DFT results

[SevenNet-l3i5 (machine-learned potential)] WRh3Al4 (Pmmm, #47): lowest ω_opt(Γ) (< 0 if imaginary) = 76.29 1/cm
[PET-MAD-S 1.6 (machine-learned potential)] Mg3CuAg2 (P4/mmm, #123): lowest ω_opt(Γ) (< 0 if imaginary) = 82.43 1/cm